Simulation summary

When the recoil ejection of Cl from the surface of hydrogen-terminated silicon (111) surface (one H per topmost atom) after uptake of 2.6 HCl per square nanometer (momentum imparted along the outward normal to the topmost atom, Cl, held to the surface by 1 Cl-Si bond, 1.15 nm² surface cell at 0 K) is calculated with r²SCAN molecular dynamics (remark: not checked against measurements), the estimated outward translational kinetic energy of emitted Cl$_3$Si far from the surface, given a recoil of 3.997 eV is 0.02 eV.